Simulation summary

crystal, space group, system, method, remark, result
α-Al2O3, R-3c, "Mg on Al's site next to Mg on Al's site, charge -1, spin 1/2, about C1 symmetry, nucleus: O with 4 Al at 1.85 to 1.99 Å, 2.62 Å from the atom with the most spin", DFT-HSE06, -, isotropic hyperfine parameter a for ¹⁷O -1.44 MHz; ¹⁷O anisotropic hfi parameter (A∥ − a)/2 -4.55 MHz; e²qQ/h for ¹⁷O 2.23 MHz; asymmetry of the EFG tensor 0.54; integrated spin magnetization in the atom's Voronoi volume 0.023 electrons; integrated p spin density inside the atomic PAW sphere 0.021 electrons
adsorbate-free AlN(10-10), -, "ordered monolayer of the carboxylic acid C3H6O2 (R-COOH → RCOO* + H*, R = ethyl, H* on a surface anion), packing density 2.59 molecules/nm², 2 per supercell", BEEF-vdW on rev-vdW-DF2 geometries, this kind of calculation missed its lab check; such changes were mostly too negative, "surface-dipole contribution to the work function change on coating (vacuum-level step, no band bending) -1.54 eV"
gaseous LaEt2(NH2), -, name: amidodiethyllanthanum, r²SCAN-D4//ωB97X-D3(BJ), not checked against measurements, IP_vert 7.05 eV; adiabatic ionization energy 6.30 eV; adiabatic EA 0.33 eV; anion vertical detachment energy 0.59 eV
monoclinic gallium sesquioxide, -, "defect pair of In replacing Ga and Be replacing Ga, charge +1, spin 1, on the Ga site with 4 O at a mean 1.84 Å and the Ga site with 6 O at a mean 2.00 Å, about C1 symmetry, nucleus: Ga with 6 O at 1.91 to 2.11 Å, 4.19 Å from the atom with the most spin", DFT-HSE06, "the sign means little, as η is near 1", ⁶⁹Ga quadrupolar coupling constant CQ 15.8 MHz; asymmetry of the EFG tensor 0.90
gas-phase protolysis Ni(CH2CHCH2)Cp + HN(CH3)2 → Ni(N(CH3)2)Cp + CH3CHCH2, -, -, r²SCAN-D4//ωB97X-D3(BJ), the same calculation in ωB97M-V missed its lab check on activation energies, activation enthalpy at 298 K relative to the separated reactants on the triplet surface 93.2 kJ mol⁻¹
monoclinic hafnium(IV) oxide, -, "defect pair of Zr replacing Hf and La replacing Hf, charge +1, spin 1, about C1 symmetry, nucleus: Hf with 7 O at 2.02 to 2.45 Å, 5.06 Å from the atom with the most spin", r²SCAN on HSE06 geometries, the isotropic part lacks core polarization, A_iso(¹⁷⁷Hf) -9.67 MHz; ¹⁷⁷Hf anisotropic hyperfine parameter b (A∥ = a + 2b) -0.43 MHz
Y-doped 180° (010) domain wall (Y on the Hf site) in the polar orthorhombic Pca2_1 phase of Hf0.5Zr0.5O2, -, "tetragonal pattern preserved, polar layers aligned, layered cation order alternating along c, ε = -1% biaxial ⊥ polar axis, q = -1, site (0, 0, 0) in the non-polar parent cell, 53 Å² of wall per defect, O kept within its cation tetrahedron during wall motion", HSE06 on r²SCAN+rVV10 geometries, "not checked against measurements; the wall slides freely from some places; uncorrected for its images' field, which can attract the wall", "overall DW propagation barrier across the defect site (easier direction) 0.325 eV; overall barrier to wall passage through the defect, higher-barrier direction 0.462 eV"
antipolar orthorhombic (Pbca) ZrO2 with Ga on 6.25% of the cation sites and compensating vacancies on 1.56% of the O sites, -, "clamped to the polar phase's (001) plane at +1% biaxial strain, in its own lowest orientation, one quasi-random Zr30Ga2O63 cell", DFT-r2SCAN, not checked against measurements, energy referenced to the polar Pca21 film 10.2 meV per formula unit
perovskite-phase SrZrO3 with 1 yttrium and 1 niobium co-substituted for zirconium in every 8 formula units, -, "space group P-1, lowest-energy configuration sampled, fully relaxed at zero pressure", r²SCAN+rVV10, not checked against measurements, average Y–ligand bond length 2.214 Å; d_min of Y bonds 2.194 Å; Y-site ECoN 6; greatest distance of any Y atom from its ideal site 0.00 Å; greatest distance of any O atom from its ideal site 0.55 Å
amorphous In-Ga-Zn oxide (In:Ga:Zn = 3:2:1), -, "O atom (neighbours Ga at 1.91 Å (which has 5 O), In at 2.08 Å (5 O), In at 2.12 Å (6 O)), defect-free, quenched sample 3, 1 eV broadening, energy scale calibrated to ZnO's measured peak", r²SCAN with half a core hole, such values missed their lab check; a learned potential made the glass, "E_onset (O K-edge, σ = 0.25 Mb) 531.53 eV; O K-edge XAS centroid (528–548 eV) 538.87 eV; energy position of peak 1 of 3 in the O K-edge X-ray absorption near-edge structure 533.6 eV; energy position of oxygen K-edge XANES peak 2 of 3 537.4 eV; E_peak (O K-edge absorption, peak 3 of 3) 540.7 eV"
W monomer on Ru(0001) with a quarter of the first-layer atoms replaced by Ir, -, -, r²SCAN+rVV10, the added element's arrangement is assumed, "distance to the closest Ru atom at the transition state for the easiest surface hop 2.23 Å; adatom height at the transition state of the easiest hop, relative to the clean surface's outermost atom 1.72 Å; Bader charge at the saddle point for the most favorable hop 0.56 e; magnitude of the adatom's Hirshfeld spin moment at the transition state of the lowest-barrier hop 0.00 Bohr magnetons"
(0001) face of 4H-SiC with each surface silicon capped by a single OH group, -, "band of the bend of OH bonded to Hf and Si (2 modes per cell) at the reacting site after the step O-H* + HfCl4 → O-HfCl3* + HCl, slab model with a cell area of 1.0 nm²", r²SCAN+rVV10, not checked against measurements; an idealized termination; the product may have lower forms, infrared band strength per cell for out-of-plane polarisation 170 km/mol